Computed values

Formula & Space group & System & Functional & Remark & Result \\
\hline
tungsten (W) & #229 & pulled along [100] under a steady isostatic pressure of 4 GPa, otherwise free to deform, stress and strain zeroed after pressurization & r²SCAN & - & H(ε = 1%) − H(ε = 0) in tension 2.3 meV per atom; H(ε = 2.5%) − H(ε = 0) in tension 13.7 meV per atom; H(ε = 5%) − H(ε = 0) in tension 50.7 meV per atom; H(ε = 7.5%) − H(ε = 0) in tension 105.8 meV per atom; H(ε = 10%) − H(ε = 0) in tension 173.4 meV per atom; H(ε = 12.5%) − H(ε = 0) in tension 246.0 meV per atom \\
iridium (Ir) & #225 & pulled along [100] under a steady isostatic pressure of 4 GPa, otherwise free to deform, stress and strain zeroed after pressurization & r²SCAN & - & H(ε = 1%) − H(ε = 0) in tension 2.2 meV per atom; H(ε = 2.5%) − H(ε = 0) in tension 13.6 meV per atom; H(ε = 5%) − H(ε = 0) in tension 52.7 meV per atom; H(ε = 7.5%) − H(ε = 0) in tension 113.3 meV per atom; H(ε = 10%) − H(ε = 0) in tension 191.4 meV per atom \\
germanium (Ge) & #227 & pulled along [111] under a steady isostatic pressure of 8 GPa, otherwise free to deform, stress and strain zeroed after pressurization & r²SCAN & - & H(ε = 1%) − H(ε = 0) in tension 1.2 meV per atom; H(ε = 2.5%) − H(ε = 0) in tension 7.4 meV per atom; H(ε = 5%) − H(ε = 0) in tension 29.2 meV per atom; H(ε = 7.5%) − H(ε = 0) in tension 63.7 meV per atom; H(ε = 10%) − H(ε = 0) in tension 109.3 meV per atom; H(ε = 12.5%) − H(ε = 0) in tension 164.0 meV per atom \\
TiN & Fm-3m & under a constant hydrostatic pressure of 4 GPa, in tension along [100], other stresses relaxed, stress and strain counted from the hydrostatic state & r²SCAN & past the first instability in r2SCAN & H(ε = 10%) − H(ε = 0) in tension 121.8 meV per atom; H(ε = 12.5%) − H(ε = 0) in tension 172.5 meV per atom; H(ε = 15%) − H(ε = 0) in tension 224.6 meV per atom; H(ε = 17.5%) − H(ε = 0) in tension 276.4 meV per atom; H(ε = 20%) − H(ε = 0) in tension 326.5 meV per atom \\
tantalum nitride (TaN) & #187 & isostructural with WC, tensile axis [2-1-10], superposed isotropic pressure held at 8 GPa, remaining stresses relaxed, stress and strain with respect to the hydrostatically compressed crystal & r²SCAN & - & H(ε = 1%) − H(ε = 0) in tension 2.0 meV per atom; H(ε = 2.5%) − H(ε = 0) in tension 12.3 meV per atom; H(ε = 5%) − H(ε = 0) in tension 47.3 meV per atom; H(ε = 7.5%) − H(ε = 0) in tension 101.5 meV per atom; H(ε = 10%) − H(ε = 0) in tension 171.3 meV per atom; H(ε = 12.5%) − H(ε = 0) in tension 253.6 meV per atom \\
tungsten disilicide (WSi$_{2}$) & #139 & C11b phase, tensile loading in the [001] direction with the other stresses relaxed, hydrostatic pressure fixed at 8 GPa, stress and strain measured from the hydrostatically loaded state & r²SCAN & past the first instability in r2SCAN & H(ε = 10%) − H(ε = 0) in tension 180.2 meV per atom; H(ε = 12.5%) − H(ε = 0) in tension 259.7 meV per atom; H(ε = 15%) − H(ε = 0) in tension 344.4 meV per atom; H(ε = 17.5%) − H(ε = 0) in tension 431.6 meV per atom; H(ε = 20%) − H(ε = 0) in tension 518.8 meV per atom; H(ε = 22.5%) − H(ε = 0) in tension 603.7 meV per atom \\
CoSi2 & Fm-3m & fluorite-type structure, under a constant hydrostatic pressure of 4 GPa, in tension along [100], other stresses relaxed, stress and strain counted from the hydrostatic state & r²SCAN & run without spin, though a magnetic state lies lower at the highest stress; past the first instability in r2SCAN & H(ε = 45%) − H(ε = 0) in tension 709.5 meV per atom; H(ε = 47.5%) − H(ε = 0) in tension 778.8 meV per atom; H(ε = 50%) − H(ε = 0) in tension 849.3 meV per atom; H(ε = 52.5%) − H(ε = 0) in tension 920.5 meV per atom; H(ε = 55%) − H(ε = 0) in tension 992.3 meV per atom; H(ε = 57.5%) − H(ε = 0) in tension 1064.2 meV per atom \\
Al & Fm-3m & under a constant hydrostatic pressure of 8 GPa, in tension along [100], other stresses relaxed, stress and strain counted from the hydrostatic state & r²SCAN & - & H(ε = 1%) − H(ε = 0) in tension 0.6 meV per atom; H(ε = 2.5%) − H(ε = 0) in tension 3.8 meV per atom; H(ε = 5%) − H(ε = 0) in tension 14.8 meV per atom; H(ε = 7.5%) − H(ε = 0) in tension 32.2 meV per atom; H(ε = 10%) − H(ε = 0) in tension 55.4 meV per atom; H(ε = 12.5%) − H(ε = 0) in tension 83.7 meV per atom \\
cobalt (Co) & #194 & uniaxial tension along [2-1-10] superimposed on a constant hydrostatic tensile stress of 2 GPa, other stress components relaxed, stress and strain relative to the hydrostatic state & GGA-PBEsol & - & H(ε = 1%) − H(ε = 0) in tension 1.0 meV per atom; H(ε = 2.5%) − H(ε = 0) in tension 5.7 meV per atom; H(ε = 5%) − H(ε = 0) in tension 19.8 meV per atom; H(ε = 6.2%) − H(ε = 0) in tension 28.9 meV per atom; H(ε = 7.5%) − H(ε = 0) in tension 38.7 meV per atom; H(ε = 8.4%) − H(ε = 0) in tension 45.5 meV per atom \\
carbon (C) & #227 & pulled along [111] under a steady isostatic pressure of 4 GPa, otherwise free to deform, stress and strain zeroed after pressurization & r²SCAN & - & H(ε = 13.2%) − H(ε = 0) in tension 268.5 meV per atom; H(ε = 13.8%) − H(ε = 0) in tension 285.2 meV per atom; H(ε = 14.4%) − H(ε = 0) in tension 304.1 meV per atom; H(ε = 15%) − H(ε = 0) in tension 322.6 meV per atom \\
molybdenum disilicide (MoSi$_{2}$) & #139 & C11b-type, [001] tensile test with a constant 2 GPa hydrostatic tensile preload, lateral and shear stresses relaxed, stress and strain zeroed at the preload & r²SCAN & - & H(ε = 1%) − H(ε = 0) in tension 2.0 meV per atom; H(ε = 2.5%) − H(ε = 0) in tension 12.0 meV per atom; H(ε = 5%) − H(ε = 0) in tension 44.6 meV per atom; H(ε = 7.5%) − H(ε = 0) in tension 92.7 meV per atom \\
gallium nitride (GaN) & #186 & wurtzite phase, tensile loading in the [2-1-10] direction under 4 GPa constant confining pressure, remaining stresses relaxed, stress and strain measured from the hydrostatically compressed state & r²SCAN & - & H(ε = 1%) − H(ε = 0) in tension 1.0 meV per atom; H(ε = 2.5%) − H(ε = 0) in tension 6.3 meV per atom; H(ε = 5%) − H(ε = 0) in tension 24.5 meV per atom; H(ε = 7.5%) − H(ε = 0) in tension 53.1 meV per atom; H(ε = 10%) − H(ε = 0) in tension 90.5 meV per atom; H(ε = 12.5%) − H(ε = 0) in tension 135.2 meV per atom \\
indium phosphide (InP) & #216 & uniaxial tension along [100] superimposed on a constant hydrostatic tensile stress of 2 GPa, other stress components relaxed, stress and strain relative to the hydrostatic state & r²SCAN & - & H(ε = 15%) − H(ε = 0) in tension 120.4 meV per atom; H(ε = 17.5%) − H(ε = 0) in tension 163.9 meV per atom; H(ε = 20%) − H(ε = 0) in tension 213.4 meV per atom; H(ε = 22.5%) − H(ε = 0) in tension 268.3 meV per atom; H(ε = 25%) − H(ε = 0) in tension 327.9 meV per atom; H(ε = 27.5%) − H(ε = 0) in tension 391.3 meV per atom \\